Computed values

Within r2SCAN+rVV10, a Ca_Al center in ordered Ga₀.₅Al₀.₅Sb [P-4m2] (ordered alloy) is found to have a no. of unpaired e⁻ (charge 0) of 1, a no. of unpaired e⁻ (charge -1) of 0.0 and a local magnetic moment on the Ca atom in charge state 0, within its PAW sphere of 0.01 μB.

Au on W's site in amorphous W36Si14N50 (mean over sites) was studied in RPBE on r2SCAN geometries (remark: not checked against measurements; a learned potential made the glass; some hops differ from the host atom's; only 2 sites gave a value; sites were chosen for an easy hop of the host's atom), where its binding energy with an adjacent tungsten vacancy, positive when binding is favorable equals 0.77 eV.

Within HSE06 on r2SCAN+rVV10 geometries, Hf₀.₇₅Zr₀.₂₅O₂ in the orthorhombic Pbcn structure with 6.25% Ti substitution on the cation sublattice (zero stress, one Hf₂₃Zr₇Ti₂O₆₄ special quasirandom structure (SQS)) (remark: not checked against measurements) is found to have a calculated electronic band gap (counting any defect levels) of 5.28 eV.

The etch step (*N)3Si(NH2) + HCl(g) → (*N)2SiCl(NH2) + *NH (HCl breaking the Si-N back bond) on β-Si₃N₄(10-10) (NH₂: 4.5 nm⁻², NH: 4.5 nm⁻²) (computational cell spanning 1.32 nm² in the surface plane) was studied in r2SCAN+rVV10 (remark: this method missed its lab check on barriers; a higher saddle may lie on the way; a proton is already shared or passed in the adsorbed state; the saddle covers only a later part of the step), where its energy barrier from the adsorbed reactants to the transition state equals 2.25 eV.

The ligand transfer F* + Zn(CH3)2 → CH3* + ZnF(CH3), which hands CH3 to a top In atom (originally bonded to 3 O and 3 F) on fluorinated bixbyite In₂O₃(111) with 3.4 F/nm² (simulation cell with a 1.78 nm² cross-section parallel to the surface) was studied in r2SCAN+rVV10 (remark: not checked against measurements; the reagent may bind far more strongly at the surface's O), where its E_ads before reaction (negative = bound) equals -0.95 eV.

The etch step COF2(g) → COF (on 1 O and 1 Zr) + F (on 2 Zr), with the surface's Zr-O and Zr-O formed, and Zr-O parted (COF2 breaking its C-F bond) on adsorbate-free m-ZrO₂(001) (simulation cell with a 1.07 nm² cross-section parallel to the surface) was studied in ωB97M-V//r2SCAN+rVV10 (remark: not checked against measurements; the surface is metastable, as it has a lower form), where its E_ads before reaction (negative = bound) equals -0.70 eV and its energy of the product relative to the separated reactants equals -3.85 eV.

An N atom (bonded to 2 C and Sn, and to Si of the surface; one of 2 alike) of intact adsorbed Sn(NMe2)4 on dried a-SiO₂ with strained, exposed Si atoms and 1.4 free OH groups per nm² (θ = 0.69 nm⁻²) was studied in HSE06 ΔSCF on r2SCAN+rVV10 geometries (remark: its lab check passed, but had no case like this; one small patch, and a learned potential made the glass; the surface is metastable, as it has a lower form), where its N 1s core-level binding energy (CLBE, from the surface's pre-adsorption vacuum level, aligned to one measured peak) equals 405.17 eV.

the reaction RuCl2(CO)3* → RuCl2(CO)2* + CO* on Ru(0001) precovered with 3.9 Cl per nm² (1.02 nm² cell) was studied in harmonic transition-state theory on optB88-vdW//rev-vdW-DF2 (remark: the same calculation in rev-vdW-DF2 missed its lab check on clean surfaces' barriers; the layer rearranges into a higher form than its reference, and a lower one may exist; the saddle has no imaginary mode on a rigid slab; may be too fast, as any rise to the separated fragments isn't counted), where its log10 k_fwd (s⁻¹) at 200 °C equals 9.7, its log10 k_fwd (s⁻¹) at 300 °C equals 10.1 and its log10 k_fwd (s⁻¹) at 400 °C equals 10.3.